First-principles data

AlGe3N5 [P21]
functional: r²SCAN
magnetization M: 0.0 μ_B/atom